Calculated properties

rhombohedral Al6Ge5(10-11) on trigonal ZrS2(0001) by r2SCAN+rVV10 with HSE06 band edges -> VBM of the film relative to the substrate 0.90 eV, CBM of the film relative to the substrate 0.03 eV
cubic CeO2(111) on trigonal Nd2O2Se(0001) by r2SCAN+rVV10 with HSE06 band edges (remark: 4f levels left out) -> VBM of the film relative to the substrate -1.49 eV, CBM of the film relative to the substrate -0.99 eV
I41/a SrZnF4(101) on I-42d CuGaSe2(101) by r2SCAN+rVV10 with HSE06 band edges -> VBM of the film relative to the substrate -4.14 eV, CBM of the film relative to the substrate 2.15 eV
P213 RuSi(110) on F-43m Li2AgSb(110) by r2SCAN+rVV10 with HSE06 band edges -> VBM of the film relative to the substrate -0.33 eV, CBM of the film relative to the substrate -0.30 eV